Simulation summary

Sc3NiZn2(101) surface (P4/mmm), 12.3-Å-thick slab | HISS | E_vac − EF 3.14 eV